r2SCAN predicts that tetragonal HfO2:Ba,Nb (P42/nmc, 6.25% Ba and 12.5% Nb relative to all cations) (fully relaxed Hf26Nb4Ba2O64 supercell, one special quasi-random structure) (remark: the same calculation in r2SCAN+rVV10 missed its lab check; the tetragonal cell is distorted, and is tetragonal only on average; the cell is held, and may deform if free) has a mean static dielectric constant at fixed strain of 28.4, a lowest principal clamped static permittivity ε^S of 17.5, a middle eigenvalue of the static dielectric tensor at fixed strain of 26.3 and a largest eigenvalue of the static dielectric tensor at fixed strain of 41.6.

PBEsol predicts that P21/c Hf0.5Zr0.5O2 with 9.38% of the cations replaced by La and 9.38% by V (fully relaxed Hf13Zr13La3V3O64 supercell, one special quasi-random structure) has a mean static dielectric constant at fixed strain of 24.7, a lowest principal clamped static permittivity ε^S of 19.9, a middle eigenvalue of the static dielectric tensor at fixed strain of 25.9 and a largest eigenvalue of the static dielectric tensor at fixed strain of 28.4.

r2SCAN+rVV10 gives tetragonal ZrO2:Al,V (P42/nmc, 3.12% Al and 3.12% V relative to all cations) (fully relaxed Zr30AlVO64 supercell, one special quasi-random structure) (remark: this method missed its lab check) a mean static dielectric constant at fixed strain of 44.2, a lowest principal clamped static permittivity ε^S of 19.7, a middle eigenvalue of the static dielectric tensor at fixed strain of 55.1 and a largest eigenvalue of the static dielectric tensor at fixed strain of 57.7.

LDA gives a rutile TiO2 supercell (12 formula units) containing 1 oxygen vacancy and 1 Sr substituting for Ti (lowest-energy ordering found, stress-free lattice, symmetry P1, ideal rutile axes chosen so that a ≤ b, single domain, mechanically clamped response at 0 K) (remark: the same calculation in r2SCAN+rVV10 missed its lab check; the rutile cell is probably only metastable; the rutile cell is partly reconstructed; the rutile cell can't hold a distortion that may lower it; the cell is polar, so this may be a frozen ferroelectric's response; undoped rutile TiO2 comes out much too soft) an isotropic average of the static dielectric tensor of 62.1, a static dielectric tensor component εaa of 54.1, a b-axis static dielectric constant of 63.4 and a static εr along c of 68.9.

PBEsol predicts that N-doped monoclinic Hf0.5Zr0.5O2 (P21/c) with N on 3.12% of anion sites and charge-compensating vacancies on 1.56% of O sites (epitaxial constraint: polar phase (001), biaxial strain -2%, orientation of lowest energy for this phase, 1 SQS, Hf16Zr16O61N2) (remark: not checked against measurements) has a mean static dielectric constant at fixed strain of 18.4, a static κ normal to the film at fixed strain, long axis out-of-plane, 2-fold axis in-plane of 16.1, an average ion-clamped dielectric constant ε∞ of 5.25, a lowest principal clamped static permittivity ε^S of 15.8, a middle eigenvalue of the static dielectric tensor at fixed strain of 19.4 and a largest eigenvalue of the static dielectric tensor at fixed strain of 20.0.

PBEsol predicts that tetragonal Hf0.5Zr0.5O2:Sc,W (P42/nmc, 12.5% Sc and 6.25% W relative to all cations) (fully relaxed Hf13Zr13Sc4W2O64 supercell, one special quasi-random structure) (remark: the same calculation in r2SCAN+rVV10 missed its lab check; the tetragonal cell is distorted, and is tetragonal only on average) has a mean static dielectric constant at fixed strain of 43.9, a lowest principal clamped static permittivity ε^S of 21.3, a middle eigenvalue of the static dielectric tensor at fixed strain of 46.3 and a largest eigenvalue of the static dielectric tensor at fixed strain of 64.2.

PBEsol predicts that Na/F co-doped CaTiO3 perovskite (1 Na replacing Ca and 1 F replacing O per 8 f.u.) (most stable configuration found, fully relaxed, Pm symmetry, pseudocubic a ≤ b ≤ c, clamped single-domain values at 0 K) (remark: the same calculation in r2SCAN+rVV10 missed its lab check; the perovskite cell's tilts and polarity may come from its cation order; functionals disagree over twofold along one direction; the cell is polar, so this may be a frozen ferroelectric's response; r2SCAN+rVV10 overestimates undoped CaTiO3's permittivity) has an isotropic average of the static dielectric tensor of 210, a static dielectric tensor component εaa of 229, a b-axis static dielectric constant of 337 and a static εr along c of 65.5.

PBEsol predicts that monoclinic (P21/c) HfO2 with Y on 6.25% of the cation sites, Ce on 3.12% of the cation sites and compensating vacancies on 1.56% of the O sites (stress-free, one quasi-random Hf29Y2CeO63 cell) has a mean static dielectric constant at fixed strain of 18.9, a lowest principal clamped static permittivity ε^S of 16.0, a middle eigenvalue of the static dielectric tensor at fixed strain of 19.5 and a largest eigenvalue of the static dielectric tensor at fixed strain of 21.0.

PBEsol predicts that P21/c Hf0.5Zr0.5O2 with Se substituting for 1.56% of the anions (fully relaxed Hf16Zr16O63Se supercell, one special quasi-random structure) has a mean static dielectric constant at fixed strain of 20.4, a lowest principal clamped static permittivity ε^S of 16.6, a middle eigenvalue of the static dielectric tensor at fixed strain of 21.2 and a largest eigenvalue of the static dielectric tensor at fixed strain of 23.5.

LDA predicts that a perovskite BaZrO3 supercell of 8 formula units with 1 Zr replaced by Ca and 1 O removed (most stable configuration found, fully relaxed, Pm symmetry, pseudocubic a ≤ b ≤ c, clamped single-domain values at 0 K) (remark: the same calculation in r2SCAN+rVV10 missed its lab check; the cell is polar, so this may be a frozen ferroelectric's response) has an isotropic average of the static dielectric tensor of 39.0, a static dielectric tensor component εaa of 42.6, a b-axis static dielectric constant of 37.9 and a static εr along c of 36.6.

HSE06 predicts that monoclinic (P21/c) Hf0.25Zr0.75O2 with Ca on 6.25% of the cation sites and compensating vacancies on 3.12% of the O sites (stress-free, one quasi-random Zr23Hf7Ca2O62 cell) has a mean static dielectric constant at fixed strain of 18.5, a lowest principal clamped static permittivity ε^S of 15.8, a middle eigenvalue of the static dielectric tensor at fixed strain of 19.4 and a largest eigenvalue of the static dielectric tensor at fixed strain of 20.3.

r2SCAN predicts that tetragonal Hf0.5Zr0.5O2:Sc,V (P42/nmc, 9.38% Sc and 9.38% V relative to all cations) (fully relaxed Hf13Zr13Sc3V3O64 supercell, one special quasi-random structure) (remark: the same calculation in r2SCAN+rVV10 missed its lab check; the tetragonal cell is distorted, and is tetragonal only on average) has a mean static dielectric constant at fixed strain of 41.2, a lowest principal clamped static permittivity ε^S of 21.1, a middle eigenvalue of the static dielectric tensor at fixed strain of 48.1 and a largest eigenvalue of the static dielectric tensor at fixed strain of 54.3.

LDA predicts that Pca2₁ HfO2 with 6.25% La on cation sites, compensated by vacancies on 1.56% of O sites ((001) film, equibiaxial strain 0%, one SQS realization, cell contents Hf30La2O63) (remark: not checked against measurements) has a mean static dielectric constant at fixed strain of 22.0, an εzz^S (static, z along the film normal) of 22.6, an average ion-clamped dielectric constant ε∞ of 5.14, a static dielectric constant along the long a axis at fixed strain of 19.8, a low-frequency dielectric constant along [010], clamped cell of 23.6 and a static dielectric constant along the polar c axis at fixed strain of 22.6.

r2SCAN+rVV10 gives Pca2₁ Hf0.5Zr0.5O2 with 6.25% Tb on cation sites, compensated by vacancies on 1.56% of O sites (fully relaxed Hf15Zr15Tb2O63 supercell, one special quasi-random structure) a mean static dielectric constant at fixed strain of 23.0, a static dielectric constant along the long a axis at fixed strain of 20.0, a low-frequency dielectric constant along [010], clamped cell of 24.2 and a static dielectric constant along the polar c axis at fixed strain of 24.9.

LDA gives P21/c Hf0.5Zr0.5O2 with 6.25% of the cations replaced by Ba and 12.5% by Nb (fully relaxed Hf13Zr13Nb4Ba2O64 supercell, one special quasi-random structure) a mean static dielectric constant at fixed strain of 22.0, a lowest principal clamped static permittivity ε^S of 17.2, a middle eigenvalue of the static dielectric tensor at fixed strain of 23.7 and a largest eigenvalue of the static dielectric tensor at fixed strain of 25.1.

r2SCAN+rVV10 predicts that baddeleyite-type (P21/c) HfO2 with Mg substituting 3.12% of the cations, dopant-compensating vacancies on 1.56% of the O sites and additional uncompensated vacancies on 1.56% of the O sites (fully relaxed Hf31MgO62 supercell, one special quasi-random structure) (remark: not checked against measurements) has a mean static dielectric constant at fixed strain of 17.1, an average ion-clamped dielectric constant ε∞ of 4.67, a lowest principal clamped static permittivity ε^S of 14.2, a middle eigenvalue of the static dielectric tensor at fixed strain of 17.8 and a largest eigenvalue of the static dielectric tensor at fixed strain of 19.2.

r2SCAN+rVV10 with PBEsol's Born charges and ε∞ gives Ruddlesden-Popper Sr5Ti4O13 with 2 K for Sr and 2 Ta for Ti in 2 formula units (lowest arrangement found, stress-free, space group C2, the ideal Ruddlesden-Popper cell's axes a ≤ b, single domain at 0 K and fixed strain) (remark: this method missed its lab check; functionals disagree over twofold along one direction; the cell is polar, so this may be a frozen ferroelectric's response) an isotropic average of the static dielectric tensor of 143, a static dielectric tensor component εaa of 201, a b-axis static dielectric constant of 203 and a static εr along c of 24.7.

PBEsol gives rutile-structured TiO2 with 1 neodymium substituted for titanium and 1 interstitially incorporated hydrogen per 16 formula units (lowest-energy ordering found, stress-free lattice, symmetry P1, ideal rutile axes chosen so that a ≤ b, single domain, mechanically clamped response at 0 K) (remark: the same calculation in r2SCAN+rVV10 missed its lab check; the rutile cell is partly reconstructed; the rutile cell can't hold a distortion that may lower it; the cell is polar, so this may be a frozen ferroelectric's response; undoped rutile TiO2 comes out much too soft) an isotropic average of the static dielectric tensor of 184, a static dielectric tensor component εaa of 126, a b-axis static dielectric constant of 160 and a static εr along c of 267.

r2SCAN predicts that Hf0.5Zr0.5O2 in the tetragonal P42/nmc structure with Y replacing 6.25% of the cations and H replacing 3.12% of the anions (fully relaxed Hf15Zr15Y2O62H2 supercell, one special quasi-random structure) (remark: the same calculation in r2SCAN+rVV10 missed its lab check; the tetragonal cell is distorted, and is tetragonal only on average; functionals disagree widely) has a mean static dielectric constant at fixed strain of 39.0, a lowest principal clamped static permittivity ε^S of 19.9, a middle eigenvalue of the static dielectric tensor at fixed strain of 45.5 and a largest eigenvalue of the static dielectric tensor at fixed strain of 51.4.

PBEsol predicts that polar orthorhombic (Pca21) Hf0.5Zr0.5O2 with Y on 12.5% of the cation sites and Mo on 6.25% of the cation sites (stress-free, one quasi-random Hf13Zr13Y4Mo2O64 cell) has a mean static dielectric constant at fixed strain of 26.2, a static dielectric constant along the long a axis at fixed strain of 21.7, a low-frequency dielectric constant along [010], clamped cell of 29.2 and a static dielectric constant along the polar c axis at fixed strain of 27.8.

LDA predicts that P21/c Hf0.5Zr0.5O2 with 12.5% of the cations replaced by Ho, charge-balanced by O vacancies at 3.12% site concentration (fully relaxed Hf14Zr14Ho4O62 supercell, one special quasi-random structure) has a mean static dielectric constant at fixed strain of 18.0, a lowest principal clamped static permittivity ε^S of 15.6, a middle eigenvalue of the static dielectric tensor at fixed strain of 18.4 and a largest eigenvalue of the static dielectric tensor at fixed strain of 20.2.

r2SCAN predicts that the tetragonal (P42/nmc) phase of HfO2 doped with Sc on 12.5% of cation sites, with 3.12% of the O sites vacant for charge compensation (epitaxial constraint: polar phase (001), biaxial strain 0%, orientation of lowest energy for this phase, 1 SQS, Hf28Sc4O62) (remark: the same calculation in r2SCAN+rVV10 missed its lab check; the tetragonal cell is distorted, and is tetragonal only on average) has a mean static dielectric constant at fixed strain of 31.9, a strain-clamped static relative permittivity normal to the film, fourfold axis perpendicular to the film normal of 33.3, a lowest principal clamped static permittivity ε^S of 19.6, a middle eigenvalue of the static dielectric tensor at fixed strain of 33.4 and a largest eigenvalue of the static dielectric tensor at fixed strain of 42.7.

r2SCAN+rVV10 with PBEsol's Born charges and ε∞ predicts that a perovskite SrZrO3 supercell of 8 formula units with 2 Zr replaced by Nb and 1 Sr removed (minimum-energy configuration among those sampled, fully optimized, P1 symmetry, a ≤ b ≤ c in pseudocubic notation, monodomain, clamped-cell response at 0 K) (remark: this method missed its lab check; the cell is polar, so this may be a frozen ferroelectric's response) has an isotropic average of the static dielectric tensor of 53.6, a static dielectric tensor component εaa of 54.7, a b-axis static dielectric constant of 54.7 and a static εr along c of 51.6.

LDA gives La,Ti-codoped polar orthorhombic (Pca2_1) Hf0.5Zr0.5O2 with La on 12.5% and Ti on 6.25% of the cation sites and compensating vacancies on 3.12% of the O sites (fully relaxed Hf13Zr13La4Ti2O62 supercell, one special quasi-random structure) (remark: the polar phase is strongly distorted) a mean static dielectric constant at fixed strain of 26.3, a static dielectric constant along the long a axis at fixed strain of 22.4, a low-frequency dielectric constant along [010], clamped cell of 26.2 and a static dielectric constant along the polar c axis at fixed strain of 30.1.

r2SCAN+rVV10 with PBEsol's Born charges and ε∞ gives (La, W) co-doped anatase TiO2 (2 La_Ti + 1 W_Ti in 16 f.u.) (minimum-energy configuration among those examined, no residual stress, sp. gr. P1, anatase parent-cell axes (a ≤ b), monodomain at constant strain and 0 K) (remark: this method missed its lab check; the cell is polar, so this may be a frozen ferroelectric's response) an isotropic average of the static dielectric tensor of 40.2, a static dielectric tensor component εaa of 42.8, a b-axis static dielectric constant of 53.1 and a static εr along c of 24.8.

r2SCAN predicts that tetragonal Hf0.5Zr0.5O2:Mg,Nb (P42/nmc, 6.25% Mg and 12.5% Nb relative to all cations) (fully relaxed Hf13Zr13Nb4Mg2O64 supercell, one special quasi-random structure) (remark: the same calculation in r2SCAN+rVV10 missed its lab check; the tetragonal cell is distorted, and is tetragonal only on average) has a mean static dielectric constant at fixed strain of 40.0, a lowest principal clamped static permittivity ε^S of 19.3, a middle eigenvalue of the static dielectric tensor at fixed strain of 44.6 and a largest eigenvalue of the static dielectric tensor at fixed strain of 56.0.

PBEsol gives non-centrosymmetric orthorhombic ZrO2 (Pca2_1) with a cation-site Al fraction of 12.5%, a compensating O-site vacancy fraction of 3.12% and dopant clustering on adjacent sites (unstrained Zr28Al4O62 supercell) a mean static dielectric constant at fixed strain of 28.8, a static dielectric constant along the long a axis at fixed strain of 21.5, a low-frequency dielectric constant along [010], clamped cell of 29.0 and a static dielectric constant along the polar c axis at fixed strain of 36.0.

HSE06 gives tetragonal (P42/nmc) HfO2 with La on 12.5% of the cation sites and F on 6.25% of the anion sites (stress-free, one quasi-random Hf28La4O60F4 cell) (remark: the same calculation in r2SCAN+rVV10 missed its lab check; the tetragonal cell is distorted, and is tetragonal only on average) a mean static dielectric constant at fixed strain of 27.2, a lowest principal clamped static permittivity ε^S of 25.1, a middle eigenvalue of the static dielectric tensor at fixed strain of 27.2 and a largest eigenvalue of the static dielectric tensor at fixed strain of 29.3.

r2SCAN+rVV10 gives tetragonal Hf0.5Zr0.5O2:Ga,P (P42/nmc, 9.38% Ga and 9.38% P relative to all cations) (fully relaxed Hf13Zr13Ga3P3O64 supercell, one special quasi-random structure) (remark: this method missed its lab check; the tetragonal cell is distorted, and is tetragonal only on average) a mean static dielectric constant at fixed strain of 25.1, a lowest principal clamped static permittivity ε^S of 22.1, a middle eigenvalue of the static dielectric tensor at fixed strain of 24.6 and a largest eigenvalue of the static dielectric tensor at fixed strain of 28.7.

HSE06 gives P21/c HfO2 with 6.25% of the cations replaced by Sr and 12.5% by Ta (fully relaxed Hf26Ta4Sr2O64 supercell, one special quasi-random structure) a mean static dielectric constant at fixed strain of 18.8, a lowest principal clamped static permittivity ε^S of 15.1, a middle eigenvalue of the static dielectric tensor at fixed strain of 20.0 and a largest eigenvalue of the static dielectric tensor at fixed strain of 21.3.

r2SCAN gives P21/c ZrO2 with 12.5% of the cations replaced by Ga, charge-balanced by O vacancies at 3.12% site concentration (epitaxial constraint: polar phase (111), biaxial strain 0%, orientation of lowest energy for this phase, 1 SQS, Zr28Ga4O62) (remark: not checked against measurements; the monoclinic phase is strongly distorted) a mean static dielectric constant at fixed strain of 25.4, a static out-of-plane κ at fixed strain, long axis ≈55° and twofold axis ≈55° from the film normal, normal within its acute angle of 21.4, an average ion-clamped dielectric constant ε∞ of 4.68, a lowest principal clamped static permittivity ε^S of 17.4, a middle eigenvalue of the static dielectric tensor at fixed strain of 23.2 and a largest eigenvalue of the static dielectric tensor at fixed strain of 35.6.

LDA predicts that Dy-doped anatase TiO2 with 1 Dy on the Ti sublattice and 1 H at interstitial sites per 16 f.u. (minimum-energy configuration among those examined, no residual stress, sp. gr. P1, anatase parent-cell axes (a ≤ b), monodomain at constant strain and 0 K) (remark: the same calculation in r2SCAN+rVV10 missed its lab check; functionals disagree on whether it's polar; the cell is polar, so this may be a frozen ferroelectric's response) has an isotropic average of the static dielectric tensor of 44.1, a static dielectric tensor component εaa of 48.3, a b-axis static dielectric constant of 57.5 and a static εr along c of 26.6.